[rev-vdW-DF2] reaction MoCp2Cl2* + Al* → MoCp2Cl* + AlCl* on Mo(110) precovered with 14.3 Al per nm², 1.75 nm² cell (remark: this method missed its lab check on clean surfaces' barriers; the barrier may be too high, as the path starts above the reactants' lowest state; a lower path, on which other bonds change too, may exist; it binds differently on the clean surface; the clean surface's cell may differ in width): transition-state destabilization relative to the clean surface, both energies referenced to the gas (positive = less stable) = 2.90 eV
[r²SCAN+rVV10//rev-vdW-DF2] RhCl3* → RhCl2* + Cl* on Rh(111) precovered with 9.9 CO/nm², 1.01 nm² cell (remark: the same calculation in rev-vdW-DF2 missed its lab check on clean surfaces' barriers; the slab's lower magnetic state isn't used; the clean surface's value is doubtful): transition-state destabilization relative to the clean surface, both energies referenced to the gas (positive = less stable) = 3.26 eV
[optB88-vdW//rev-vdW-DF2] the reaction Ni(CO)4* → Ni(CO)3* + CO* on Si-terminated NiSi2(111) precovered with 15.6 Si per nm², 1.15 nm² cell (remark: the same calculation in rev-vdW-DF2 missed its lab check on clean surfaces' barriers; it binds differently on the clean surface): transition-state destabilization relative to the clean surface, both energies referenced to the gas (positive = less stable) = 0.22 eV
[r²SCAN+rVV10//rev-vdW-DF2] Ti(CH3CH(CH3)O)4* → Ti(CH3CH(CH3)O)3* + CH3CH(CH3)O* on Si-terminated C54-TiSi2(111) with 4.4 I nm⁻² preadsorbed, 1.82 nm² cell (remark: the same calculation in rev-vdW-DF2 missed its lab check on clean surfaces' barriers; the surface itself rearranges; the layer rearranges into a higher form than its reference, and a lower one may exist; only an estimate, as no saddle converged; it binds differently on the clean surface): transition-state destabilization relative to the clean surface, both energies referenced to the gas (positive = less stable) = 0.69 eV
[r²SCAN+rVV10//rev-vdW-DF2] formation of OH* and H* from H2O* on the Ir(211) slab with EtCp preadsorbed at a surface density of 1.6 nm⁻², 1.82 nm² cell (remark: the same calculation in rev-vdW-DF2 missed its lab check on clean surfaces' barriers; the clean surface's cell may differ in width): transition-state destabilization relative to the clean surface, both energies referenced to the gas (positive = less stable) = -0.01 eV
[r²SCAN+rVV10//rev-vdW-DF2] decomposition of SiH3Cl* to SiH3* + Cl* over silicon-terminated NbSi2(10-12) with preadsorbed iodine (5.2 atoms/nm²), 1.53 nm² cell (remark: the same calculation in rev-vdW-DF2 missed its lab check on clean surfaces' barriers; the saddle has no imaginary mode on a rigid slab; the surface itself rearranges; the layer rearranges into a higher form than its reference, and a lower one may exist; it binds differently on the clean surface): transition-state destabilization relative to the clean surface, both energies referenced to the gas (positive = less stable) = 0.65 eV
[RPBE//rev-vdW-DF2] CH3CH2I* → C2H5* + I* on Ru(0001) at a DMBD precoverage of 1.3 nm⁻², 1.59 nm² cell, dmbd: 2,3-dimethylbutadiene (remark: the clean surface's cell may differ in width; further bonds break past the saddle): transition-state destabilization relative to the clean surface, both energies referenced to the gas (positive = less stable) = 0.25 eV
[rev-vdW-DF2] reaction CO* → C* + O* on Si-terminated TaSi2(10-12) precovered with 5.9 O per nm², 1.53 nm² cell (remark: this method missed its lab check on clean surfaces' barriers; the barrier may be too high, as the path starts above the reactants' lowest state; the surface itself rearranges): transition-state destabilization relative to the clean surface, both energies referenced to the gas (positive = less stable) = 0.27 eV
[optB88-vdW//rev-vdW-DF2] reaction SiH2I2* → SiHI2* + H* on Ru/Si-terminated CsCl-type RuSi(110) with 6.2 CO per nm² preadsorbed, 0.97 nm² cell (remark: the same calculation in rev-vdW-DF2 missed its lab check on clean surfaces' barriers; the clean surface's value is doubtful): transition-state destabilization relative to the clean surface, both energies referenced to the gas (positive = less stable) = 1.03 eV
[r²SCAN+rVV10//rev-vdW-DF2] surface reaction Rh(CH2CHCH2)(CO)2* → Rh(CH2CHCH)(CO)2* + H* over MnP-structured RhSi(011), Si-terminated, axes b < a < c, with a preadsorbed I density of 7.6 per nm², 1.58 nm² cell (remark: the same calculation in rev-vdW-DF2 missed its lab check on clean surfaces' barriers; the layer rearranges into a higher form than its reference, and a lower one may exist; only an estimate, as no saddle converged; it binds differently on the clean surface): transition-state destabilization relative to the clean surface, both energies referenced to the gas (positive = less stable) = 4.06 eV
[r²SCAN+rVV10//rev-vdW-DF2] reaction H2* → 2 H* on Al-terminated γ-TiAl(110) precovered with 4.4 N(CH3)2 per nm², 1.37 nm² cell (remark: the same calculation in rev-vdW-DF2 missed its lab check on clean surfaces' barriers; the saddle is mainly another motion than the bond's breaking; the slab's lower magnetic state isn't used; it binds differently on the clean surface): transition-state destabilization relative to the clean surface, both energies referenced to the gas (positive = less stable) = -0.32 eV
[RPBE//rev-vdW-DF2] the reaction Cu(Me-amd)* → Cu* + Me-amd* on Al-terminated θ-CuAl2(001) precovered with 21.9 Cu per nm², 1.46 nm² cell, Me-amd: N,N'-dimethylacetamidinate (remark: the layer has a lower arrangement that the search missed; the barrier may be too high, as the path starts above the reactants' lowest state; the surface itself rearranges; counts from the reactant's rearranged layer; the top may be too high, as its layer is in a higher form than the reactant's; the layer is metastable; the clean surface was searched harder than the layer; the clean surface's value is doubtful): transition-state destabilization relative to the clean surface, both energies referenced to the gas (positive = less stable) = 0.95 eV